The (112) surface of YRh3Sb (space group I4mm) was studied in the study of adsorption in HSE06+D4 (starting from r2SCAN's structures) (remark: on one of two sides that nearly tie), where its hydrogen adsorption energy E$_{ads}$ at the HSE06-D4 level equals -1.023 eV. The (100) face of K$_5$GeAs$_3$ (space group Pnma, No. 62) was studied in the study of adsorption in HSE06+D4 (starting from r2SCAN's structures) (remark: at this coverage), where its hydrogen adsorption energy E$_{ads}$ at the HSE06-D4 level equals 0.30 eV and its HSE06-D4 adsorption energy of H relative to that of S equals 1.75 eV. The (110) face of Hf$_2$TiN$_3$ (space group I4/mmm, No. 139) was studied in the study of adsorption in HSE06+D4 (starting from r2SCAN's structures), where its hydrogen adsorption energy E$_{ads}$ at the HSE06-D4 level equals -0.547 eV. Within the study of adsorption in HSE06+D4 (starting from r2SCAN's structures), the (10$\bar{1}$0) face of Zr$_5$Sn$_3$N (space group P6$_3$/mcm, No. 193) is found to have a hydrogen adsorption energy E$_{ads}$ at the HSE06-D4 level of -0.917 eV.